Relaxed structures from a DFT study of Fe on B's site at the B core of the 30° Shockley partial in BAs (F-43m)

They can include metastable forms and reference structures, such as a clean host or a free molecule. Learned potentials proposed many of the starting structures, and made any amorphous part.

The defect in the dipole's cell (As288B287Fe, net moment 5 μB), relaxed in r2SCAN:
576
Lattice="18.0959 -16.6167 0.8433 17.1672 16.6167 -0.6945 0 0 13.5337" pbc="T T T"
As 10.543 7.951 -0.267
B 12.515 8.637 -0.169
B 24.263 8.635 -0.211
B 14.561 3.08 -0.057
As 14.499 5.141 -0.114
As 20.405 5.17 -0.094
B 16.444 5.82 -0.093
B 22.342 5.871 -0.138
As 16.252 7.867 -0.11
As 22.324 7.931 -0.149
Fe 18.414 8.622 -0.108
As 12.54 10.722 -0.148
As 18.427 10.912 -0.064
B 14.518 11.403 -0.085
B 20.408 11.435 -0.094
As 18.509 2.412 -0.02
B 20.448 3.103 -0.047
As 14.569 13.479 -0.017
As 20.426 13.491 -0.04
B 16.543 14.18 0.008
As 16.663 -0.354 0.088
B 12.794 0.323 0.078
B 18.593 0.34 0.067
B 22.656 -2.41 0.223
As 10.902 -0.392 0.152
B 10.938 -2.475 0.256
As 24.709 -5.854 0.379
B 9.051 -5.304 0.402
As 9.052 -3.284 0.398
As 26.687 -3.017 0.421
As 7.089 -5.938 0.499
B 26.68 -5.13 0.471
B 5.192 -2.449 0.609
As 5.233 -0.356 0.743
B 28.707 -2.373 0.773
B 3.344 0.359 0.828
As 34.773 -0.344 0.971
B 32.857 0.359 1.018
As 3.546 2.441 1.008
B 5.551 3.115 1.083
As 28.855 -0.294 1.155
As 5.593 5.193 1.157
B 29.115 3.186 1.296
As 29.141 5.234 1.323
B 7.578 5.856 1.32
B 25.256 5.91 1.444
B 9.559 8.662 1.391
As 9.645 2.364 1.5
As 27.183 2.522 1.487
As 11.556 5.167 1.496
As 23.326 5.19 1.541
As 25.247 7.959 1.451
As 21.439 2.413 1.647
B 11.603 3.087 1.565
B 23.363 3.124 1.583
As 17.467 5.17 1.613
B 19.437 5.812 1.631
B 13.519 5.861 1.56
As 13.474 7.944 1.559
B 15.424 8.628 1.608
B 21.39 8.618 1.584
As 15.488 10.71 1.608
As 21.342 10.686 1.579
As 8.094 -0.564 1.749
B 21.535 0.343 1.728
As 15.572 2.406 1.662
B 17.518 3.1 1.661
B 17.44 11.45 1.655
As 17.485 13.507 1.71
B 19.458 14.175 1.682
B 17.75 -13.468 1.845
As 13.747 -0.364 1.804
As 19.601 -0.351 1.761
As 25.399 -0.296 1.753
B 9.903 0.312 1.81
B 15.677 0.337 1.771
As 19.496 7.855 1.756
As 15.792 -14.167 1.855
As 17.797 -11.398 1.907
B 19.76 -10.709 1.924
As 19.778 -8.635 1.949
B 15.866 -7.943 1.946
As 15.851 -5.876 1.934
B 17.797 -5.184 1.922
As 17.752 -3.115 1.873
B 13.838 -2.434 1.887
B 19.697 -2.422 1.87
B 13.915 -10.695 1.958
As 13.921 -8.634 1.977
B 21.742 -7.948 1.992
As 21.736 -5.871 1.974
B 11.946 -5.211 1.991
B 23.699 -5.173 2.035
As 11.914 -3.145 1.95
As 23.667 -3.095 1.965
B 25.62 -2.359 2.021
As 25.69 -8.66 2.139
B 10.028 -7.981 2.078
As 10.017 -5.932 2.085
B 8.072 -2.57 2.081
As 27.675 -5.854 2.207
B 6.119 -5.253 2.216
B 27.168 0.569 2.173
As 6.132 -3.198 2.252
B 29.661 -5.191 2.376
B 6.348 0.323 2.413
As 29.705 -3.111 2.45
B 31.709 -2.436 2.527
As 2.384 -0.35 2.505
B 0.465 0.358 2.553
As 31.905 -0.35 2.696
B 30.028 0.351 2.775
As 6.555 2.389 2.769
As 30.082 2.455 2.928
B 28.171 5.922 3.036
B 8.575 3.029 3.094
B 26.21 3.285 3.14
As 8.574 5.138 3.058
As 26.211 5.289 3.133
As 10.535 7.952 3.124
B 10.548 5.853 3.153
B 22.352 5.867 3.248
B 12.499 8.638 3.23
B 24.293 8.626 3.182
As 12.536 10.725 3.242
As 12.618 2.4 3.306
As 24.329 2.455 3.279
B 14.572 3.1 3.329
B 20.461 3.08 3.349
As 20.419 5.137 3.311
As 14.521 5.173 3.271
B 16.479 5.861 3.294
As 16.46 7.933 3.279
As 22.359 7.934 3.254
B 18.423 8.623 3.331
As 18.43 10.702 3.308
B 14.516 11.403 3.304
B 20.384 11.389 3.289
As 20.417 13.463 3.341
B 18.614 0.338 3.446
B 24.363 0.365 3.391
As 18.517 2.407 3.364
As 14.561 13.482 3.377
B 16.531 14.195 3.411
As 18.702 -14.17 3.526
As 16.681 -0.355 3.468
As 22.479 -0.342 3.459
B 12.74 0.331 3.482
B 14.849 -13.46 3.574
B 20.678 -13.472 3.55
As 14.881 -11.392 3.629
As 20.732 -11.4 3.617
B 16.831 -10.703 3.609
As 16.843 -8.633 3.633
B 18.796 -7.945 3.637
As 18.783 -5.874 3.624
B 14.87 -5.19 3.626
B 20.738 -5.185 3.645
As 14.828 -3.123 3.58
As 20.694 -3.114 3.588
B 10.928 -2.459 3.644
B 16.763 -2.425 3.553
B 22.642 -2.41 3.61
As 10.809 -0.394 3.557
B 22.708 -10.721 3.679
As 11.009 -8.651 3.745
As 22.73 -8.638 3.7
B 12.947 -7.95 3.681
As 12.932 -5.889 3.671
B 24.703 -7.952 3.796
As 24.711 -5.856 3.761
B 9.031 -5.238 3.792
As 9.017 -3.171 3.791
As 26.701 -3.032 3.798
As 7.094 -5.933 3.884
B 26.686 -5.137 3.852
B 5.207 -2.475 3.99
B 27.231 0.565 3.997
B 28.735 -2.39 4.136
As 5.341 -0.388 4.1
B 3.414 0.348 4.184
As 28.988 -0.318 4.415
As 34.746 -0.338 4.388
B 32.824 0.361 4.433
As 3.558 2.433 4.383
B 5.556 3.108 4.456
As 5.596 5.19 4.536
B 29.136 3.194 4.646
As 27.216 2.512 4.717
As 29.148 5.238 4.696
B 7.579 5.854 4.702
B 9.553 8.663 4.779
As 9.62 2.355 4.889
B 11.593 3.081 4.95
As 11.555 5.164 4.88
As 23.326 5.19 4.936
B 13.523 5.861 4.942
B 25.257 5.913 4.858
As 13.509 7.941 4.924
As 25.257 7.96 4.86
B 21.348 8.619 4.943
As 25.526 -0.282 5.012
As 15.578 2.41 5.042
As 21.438 2.404 5.044
B 17.522 3.101 5.041
B 23.359 3.123 4.976
As 17.47 5.171 4.993
B 19.419 5.857 4.984
As 19.398 7.929 4.997
B 15.479 8.626 4.965
As 15.496 10.703 4.989
As 21.341 10.681 4.962
B 17.461 11.395 5.008
B 15.689 0.34 5.14
B 21.518 0.337 5.141
As 17.502 13.472 5.068
B 19.463 14.165 5.057
As 15.783 -14.166 5.247
B 17.745 -13.468 5.235
As 13.765 -0.362 5.168
As 19.59 -0.353 5.164
B 9.796 0.301 5.247
As 17.795 -11.397 5.293
B 13.92 -10.693 5.338
B 19.758 -10.707 5.31
As 19.777 -8.633 5.333
B 15.868 -7.942 5.329
As 15.851 -5.876 5.319
B 17.796 -5.185 5.307
As 11.919 -3.144 5.327
As 17.751 -3.116 5.259
As 23.681 -3.085 5.342
B 13.843 -2.433 5.264
B 19.694 -2.424 5.257
As 13.925 -8.633 5.359
B 21.742 -7.945 5.376
As 21.74 -5.866 5.356
B 11.95 -5.211 5.369
B 23.706 -5.168 5.416
B 25.645 -2.346 5.384
As 25.687 -8.661 5.524
B 10.036 -7.982 5.455
As 10.021 -5.934 5.45
B 8.044 -2.562 5.548
As 27.671 -5.852 5.595
B 6.116 -5.26 5.602
As 6.117 -3.21 5.651
B 29.654 -5.185 5.767
As 29.691 -3.1 5.847
B 31.688 -2.43 5.92
As 8.034 -0.558 5.912
As 2.414 -0.357 5.864
B 6.232 0.337 5.852
B 0.497 0.36 5.918
As 31.805 -0.338 6.111
B 29.856 0.385 6.199
As 6.527 2.399 6.162
As 30.033 2.467 6.318
As 8.57 5.14 6.443
B 28.179 5.909 6.418
B 8.565 3.034 6.481
B 26.274 3.113 6.511
As 26.248 5.196 6.508
B 10.549 5.853 6.535
As 10.548 7.951 6.5
B 22.34 5.872 6.629
As 22.326 7.935 6.619
B 12.524 8.636 6.598
B 24.267 8.637 6.555
As 12.544 10.721 6.619
B 24.515 0.376 6.739
As 12.628 2.402 6.684
As 18.51 2.409 6.747
As 24.354 2.435 6.653
B 14.578 3.104 6.71
B 20.447 3.1 6.72
As 14.525 5.176 6.653
As 20.402 5.169 6.673
B 16.482 5.863 6.675
As 16.462 7.936 6.662
B 18.419 8.625 6.667
As 18.425 10.698 6.692
B 14.523 11.399 6.682
B 20.378 11.384 6.671
As 14.571 13.476 6.75
As 20.402 13.456 6.727
As 22.563 -0.349 6.819
B 12.799 0.332 6.844
B 18.594 0.338 6.834
B 16.547 14.172 6.775
As 18.713 -14.169 6.906
B 20.686 -13.474 6.928
B 16.758 -2.425 6.937
As 10.906 -0.386 6.919
As 16.664 -0.354 6.855
B 14.826 -13.466 6.963
As 14.872 -11.396 7.014
As 20.735 -11.402 6.998
B 16.826 -10.705 6.994
As 16.841 -8.634 7.017
B 18.796 -7.945 7.021
As 18.786 -5.873 7.007
B 14.866 -5.19 7.01
B 20.741 -5.183 7.028
As 14.823 -3.121 6.964
As 20.702 -3.11 6.969
B 10.941 -2.471 7.023
B 22.658 -2.414 6.99
B 22.71 -10.724 7.061
As 11.01 -8.651 7.128
As 22.729 -8.639 7.083
B 12.949 -7.952 7.064
As 12.928 -5.89 7.055
As 24.707 -5.854 7.146
B 24.699 -7.951 7.179
B 9.055 -5.302 7.168
B 26.679 -5.13 7.237
As 9.054 -3.282 7.164
As 26.686 -3.017 7.188
As 7.093 -5.937 7.265
B 5.176 -2.473 7.375
B 28.705 -2.373 7.54
As 5.226 -0.37 7.508
B 3.342 0.355 7.595
As 34.774 -0.35 7.738
B 32.857 0.357 7.785
As 3.545 2.438 7.774
B 5.55 3.114 7.849
As 28.854 -0.294 7.922
As 5.592 5.193 7.923
B 29.116 3.186 8.063
As 29.142 5.234 8.091
B 7.576 5.856 8.086
B 25.259 5.909 8.208
As 25.258 7.958 8.21
B 9.554 8.662 8.152
As 9.647 2.365 8.266
As 27.184 2.521 8.254
B 11.606 3.091 8.331
B 23.365 3.121 8.347
As 11.561 5.17 8.261
As 23.329 5.187 8.304
B 13.526 5.865 8.324
As 13.51 7.945 8.305
As 19.399 7.929 8.327
B 21.35 8.62 8.319
As 21.344 10.684 8.342
As 15.575 2.41 8.428
As 21.443 2.403 8.405
B 17.52 3.1 8.426
As 17.47 5.171 8.375
B 19.42 5.856 8.361
B 15.479 8.628 8.35
As 15.494 10.706 8.377
B 17.458 11.396 8.395
B 19.456 14.166 8.445
As 8.094 -0.563 8.514
As 19.602 -0.353 8.527
As 25.399 -0.296 8.52
B 15.678 0.339 8.537
B 21.537 0.337 8.491
As 17.497 13.473 8.454
As 15.793 -14.169 8.622
B 17.75 -13.467 8.612
As 17.753 -3.115 8.64
B 19.697 -2.423 8.636
As 13.748 -0.362 8.57
B 9.904 0.313 8.576
As 17.797 -11.397 8.674
B 13.916 -10.695 8.726
B 19.759 -10.709 8.691
As 13.923 -8.634 8.744
As 19.777 -8.635 8.717
B 15.867 -7.943 8.713
As 15.851 -5.876 8.701
As 21.736 -5.87 8.741
B 17.797 -5.185 8.689
As 11.915 -3.144 8.717
As 23.667 -3.096 8.732
B 13.839 -2.433 8.653
B 10.035 -7.981 8.841
B 21.74 -7.948 8.759
B 11.948 -5.21 8.757
B 23.699 -5.174 8.803
B 8.07 -2.569 8.846
B 25.62 -2.359 8.789
As 25.687 -8.66 8.903
As 10.019 -5.932 8.851
B 27.168 0.569 8.941
As 27.674 -5.853 8.973
B 6.121 -5.254 8.98
As 6.131 -3.201 9.018
B 29.661 -5.191 9.141
As 29.703 -3.11 9.215
B 6.346 0.318 9.177
B 31.707 -2.437 9.292
As 2.383 -0.356 9.269
B 0.467 0.36 9.315
As 31.904 -0.351 9.461
B 30.027 0.352 9.542
As 6.553 2.387 9.533
As 30.082 2.455 9.695
As 8.573 5.138 9.823
B 28.171 5.922 9.803
B 8.574 3.028 9.86
B 26.21 3.285 9.906
As 26.211 5.289 9.899
B 10.547 5.853 9.915
As 10.535 7.952 9.876
B 24.295 8.625 9.924
As 24.329 2.455 10.045
As 20.42 5.137 10.034
As 14.521 5.173 10.036
B 22.353 5.866 10.006
As 16.461 7.933 10.044
As 22.363 7.933 9.979
B 12.499 8.638 9.969
B 18.425 8.621 10.001
As 12.536 10.725 10.004
As 12.618 2.4 10.071
As 18.517 2.407 10.127
B 14.572 3.1 10.095
B 20.461 3.079 10.089
B 16.479 5.861 10.056
As 18.431 10.7 10.074
B 14.516 11.403 10.07
B 20.385 11.388 10.051
As 14.562 13.482 10.138
As 20.418 13.462 10.106
As 16.681 -0.355 10.233
As 22.479 -0.341 10.225
B 12.741 0.331 10.248
B 18.614 0.338 10.212
B 24.363 0.365 10.158
B 16.53 14.195 10.151
As 18.703 -14.169 10.291
B 14.849 -13.46 10.341
B 20.678 -13.472 10.316
As 14.828 -3.123 10.347
B 16.763 -2.425 10.319
As 10.809 -0.394 10.323
As 14.881 -11.393 10.396
As 20.732 -11.4 10.384
B 16.83 -10.703 10.377
B 22.708 -10.72 10.446
As 16.843 -8.633 10.4
B 12.947 -7.95 10.447
B 18.796 -7.945 10.404
As 12.932 -5.889 10.438
As 18.783 -5.874 10.391
B 14.87 -5.19 10.393
B 20.738 -5.185 10.412
As 20.694 -3.114 10.355
B 10.928 -2.459 10.41
B 22.642 -2.41 10.377
As 11.009 -8.651 10.512
As 22.73 -8.637 10.467
As 24.711 -5.855 10.528
B 24.703 -7.951 10.563
As 7.095 -5.933 10.647
B 9.031 -5.238 10.557
B 26.687 -5.137 10.618
As 9.017 -3.171 10.556
As 26.701 -3.032 10.565
B 5.207 -2.475 10.755
B 27.23 0.565 10.765
B 28.735 -2.39 10.902
As 5.342 -0.388 10.867
B 3.415 0.348 10.948
As 34.746 -0.338 11.141
As 3.559 2.434 11.149
As 28.988 -0.317 11.182
B 32.824 0.361 11.197
B 5.557 3.109 11.221
As 5.597 5.19 11.301
B 29.135 3.194 11.413
As 27.215 2.513 11.484
As 29.147 5.239 11.463
B 7.58 5.855 11.467
B 9.558 8.663 11.54
As 11.55 5.161 11.644
B 25.254 5.913 11.622
As 19.504 7.854 11.564
As 25.246 7.961 11.619
As 9.619 2.353 11.655
B 11.59 3.078 11.715
B 23.357 3.125 11.74
As 23.324 5.191 11.699
B 19.439 5.813 11.714
B 13.515 5.856 11.704
As 13.471 7.94 11.667
B 15.421 8.624 11.704
B 21.397 8.614 11.671
As 21.34 10.682 11.725
As 25.526 -0.281 11.779
As 15.576 2.407 11.808
As 21.434 2.413 11.803
B 17.521 3.102 11.806
As 17.468 5.171 11.754
As 15.489 10.706 11.758
B 17.445 11.441 11.753
As 17.491 13.502 11.816
B 19.465 14.172 11.821
As 13.764 -0.363 11.934
As 19.59 -0.351 11.931
B 15.688 0.337 11.906
B 21.515 0.343 11.904
As 15.784 -14.166 12.013
B 17.746 -13.468 12.001
As 17.751 -3.115 12.026
B 13.842 -2.434 12.031
B 19.694 -2.422 12.024
B 9.795 0.299 12.014
As 17.795 -11.397 12.059
B 13.919 -10.692 12.105
B 19.758 -10.707 12.076
As 13.923 -8.632 12.127
As 19.778 -8.633 12.1
B 15.867 -7.942 12.097
B 21.743 -7.945 12.143
As 15.851 -5.875 12.086
As 21.74 -5.866 12.123
B 11.948 -5.212 12.136
B 17.796 -5.184 12.074
As 11.918 -3.145 12.093
As 23.68 -3.083 12.11
B 10.029 -7.982 12.218
As 10.019 -5.934 12.217
B 23.706 -5.167 12.183
B 25.645 -2.346 12.151
As 25.69 -8.661 12.289
B 8.045 -2.562 12.312
As 27.671 -5.851 12.36
B 6.115 -5.259 12.367
As 6.119 -3.207 12.417
B 29.654 -5.185 12.531
As 29.692 -3.1 12.612
As 2.415 -0.352 12.628
B 6.235 0.342 12.617
B 31.689 -2.429 12.684
As 8.034 -0.559 12.678
B 0.496 0.358 12.68
As 31.807 -0.337 12.877
As 6.529 2.402 12.928
B 29.857 0.386 12.965
As 30.033 2.467 13.085
B 8.566 3.035 13.248
As 8.571 5.141 13.21
B 28.177 5.91 13.185
B 26.271 3.115 13.278
As 26.245 5.199 13.275
B 10.548 5.853 13.301
As 24.351 2.438 13.42
B 24.513 0.378 13.506
As 12.617 2.389 13.451
As 22.56 -0.342 13.586
As 18.712 -14.17 13.671
B 14.825 -13.466 13.729
B 20.686 -13.474 13.695
As 14.822 -3.121 13.731
As 20.701 -3.109 13.736
B 16.757 -2.424 13.704
As 14.872 -11.395 13.781
As 20.735 -11.401 13.764
B 16.826 -10.705 13.761
B 22.711 -10.724 13.827
As 16.841 -8.634 13.784
As 22.731 -8.639 13.849
B 12.944 -7.952 13.831
B 18.796 -7.944 13.788
As 12.926 -5.889 13.822
As 18.786 -5.872 13.774
B 14.865 -5.189 13.777
B 20.742 -5.182 13.795
As 11.003 -8.651 13.895
B 24.703 -7.951 13.946
